Computed values

- Li4InGe in P-6m2: PBEsol electronic density of states near the Fermi level (within about 0.2 eV) 0.327 states/eV per atom
- fcc Nb: PBE electronic density of states near the Fermi level (within about 0.2 eV) 1.535 states/eV per atom, mean carrier speed at the Fermi energy 4.890 10⁵ m/s, E − E(P6/mmm) 122.4 meV/atom
- MnSe in Fm-3m, no. 225, on the lattice of MnS: PBE electronic density of states near the Fermi level (within about 0.2 eV) 0.632 states/eV per atom, mean carrier speed at the Fermi energy 5.844 10⁵ m/s, electron spin polarization in an energy window around EF -28.39 %, largest local spin magnetic moment μ_spin 3.800 μB
- FeO6Sr2Ti in P4/mmm, no. 123, on the lattice of Sr2RuFeO6: r2SCAN electronic density of states near the Fermi level (within about 0.2 eV) 0.088 states/eV per atom, electron spin polarization in an energy window around EF 51.41 %, largest local spin magnetic moment μ_spin 3.127 μB
- AlAs3La2 in P-6m2, no. 187: r2SCAN electronic density of states near the Fermi level (within about 0.2 eV) 0.367 states/eV per atom
- HgNPSi in P-6m2, no. 187: LDA electronic density of states near the Fermi level (within about 0.2 eV) 0.900 states/eV per atom
- CMoNNb in R3m, no. 160, -1% biaxial strain in the (0001) plane: LDA electronic density of states near the Fermi level (within about 0.2 eV) 0.372 states/eV per atom, mean carrier speed at the Fermi energy 5.408 10⁵ m/s
- InS3Zr2 in P-3m1, no. 164, at 0.5 GPa: PBE electronic density of states near the Fermi level (within about 0.2 eV) 0.470 states/eV per atom
- C2Mo3NTa3 in P3, no. 143: LDA electronic density of states near the Fermi level (within about 0.2 eV) 0.440 states/eV per atom
- Ge2Pd2Th in I4/mmm, no. 139: PBEsol electronic density of states near the Fermi level (within about 0.2 eV) 0.448 states/eV per atom
- CSi5 in Imm2, no. 44: WC electronic density of states near the Fermi level (within about 0.2 eV) 0.074 states/eV per atom
- NiRu3 in Immm, no. 71: TPSS electronic density of states near the Fermi level (within about 0.2 eV) 1.087 states/eV per atom, mean carrier speed at the Fermi energy 3.515 10⁵ m/s
- TiTaC2 in Pmmn, +3% shear strain between [001] and [100]: r2SCAN+rVV10 electronic density of states near the Fermi level (within about 0.2 eV) 0.284 states/eV per atom, strain energy Es 7.736 meV/atom, τ 7.718 GPa
- antiperovskite CCo3Sn, +2.4% biaxial strain in the (001) plane: r2SCAN electronic density of states near the Fermi level (within about 0.2 eV) 0.398 states/eV per atom, electron spin polarization in an energy window around EF -38.18 %, largest local spin magnetic moment μ_spin 1.076 μB
- AuInSn2 in P-3m1, no. 164: LDA electronic density of states near the Fermi level (within about 0.2 eV) 0.380 states/eV per atom, mean carrier speed at the Fermi energy 8.963 10⁵ m/s
- B2 FeRh in Pm-3m, no. 221: PBE electronic density of states near the Fermi level (within about 0.2 eV) 1.032 states/eV per atom, mean carrier speed at the Fermi energy 2.979 10⁵ m/s, electron spin polarization in an energy window around EF -80.44 %, largest local spin magnetic moment μ_spin 3.163 μB; vs experiment: ordered moment 3.17 μB (CsCl type, for Fe, ferromagnetic state above 320 K, near-equiatomic)
- Au3Ag3Sn2 in P-6m2: PBE+D3 (remark: doubtful) electronic density of states near the Fermi level (within about 0.2 eV) 0.254 states/eV per atom
- CHfSiTa in R3m, no. 160: r2SCAN+rVV10 electronic density of states near the Fermi level (within about 0.2 eV) 0.565 states/eV per atom, mean carrier speed at the Fermi energy 4.544 10⁵ m/s
- PW in I41md, no. 109: PBE electronic density of states near the Fermi level (within about 0.2 eV) 0.549 states/eV per atom, mean carrier speed at the Fermi energy 4.648 10⁵ m/s
- Ga3PSb2 in P3m1, on the lattice of In3PSb2: PBEsol electronic density of states near the Fermi level (within about 0.2 eV) 0.092 states/eV per atom
- InGa3N4 in Pm-3m: PBE electronic density of states near the Fermi level (within about 0.2 eV) 0.066 states/eV per atom
- NbO6Sr2Ti in P4/mmm, no. 123: PW91 electronic density of states near the Fermi level (within about 0.2 eV) 0.210 states/eV per atom
- 1T'-TaTe2 in C2/m, no. 12, +2.4% biaxial strain in the (001) plane: LDA electronic density of states near the Fermi level (within about 0.2 eV) 0.411 states/eV per atom
- Nb2SSe2Te in P3m1, no. 156: LDA electronic density of states near the Fermi level (within about 0.2 eV) 0.967 states/eV per atom
- Ag: PBE electronic density of states near the Fermi level (within about 0.2 eV) 0.275 states/eV per atom, mean carrier speed at the Fermi energy 13.92 10⁵ m/s, G_VRH 27.59 GPa, Hill-averaged Young's modulus 75.21 GPa, c11 111.2 GPa, c12 81.52 GPa; vs experiment: shear modulus 28.6 GPa, Young's modulus 75.8 GPa (fcc, average), C11 124 GPa (fcc, 298 K), C12 89.4 GPa (single crystal)
- AlMo3Nb3Pt in R3, no. 146: PBEsol electronic density of states near the Fermi level (within about 0.2 eV) 1.179 states/eV per atom
- delta-NW: r2SCAN electronic density of states near the Fermi level (within about 0.2 eV) 0.497 states/eV per atom, mean carrier speed at the Fermi energy 7.240 10⁵ m/s
- rock salt PY: PBE+SOC electronic density of states near the Fermi level (within about 0.2 eV) 0.105 states/eV per atom
- Co4LuY in F-43m, no. 216, +2% uniaxial strain along [110]: PBE electronic density of states near the Fermi level (within about 0.2 eV) 1.109 states/eV per atom, electron spin polarization in an energy window around EF -67.19 %, largest local spin magnetic moment μ_spin 1.164 μB, strain energy Es 1.603 meV/atom, σ_uniaxial (tensile > 0) 1.711 GPa
- INbP in P-6m2, no. 187, +0.5% biaxial strain in the (0001) plane: LDA electronic density of states near the Fermi level (within about 0.2 eV) 1.004 states/eV per atom
- CoCr6Cu in P-6m2, no. 187: r2SCAN electronic density of states near the Fermi level (within about 0.2 eV) 1.264 states/eV per atom, electron spin polarization in an energy window around EF -21.58 %, largest local spin magnetic moment μ_spin 1.380 μB
- MnP2V in P-3m1, no. 164: PBE electronic density of states near the Fermi level (within about 0.2 eV) 0.709 states/eV per atom, mean carrier speed at the Fermi energy 2.583 10⁵ m/s, electron spin polarization in an energy window around EF 6.72 %, largest local spin magnetic moment μ_spin 1.469 μB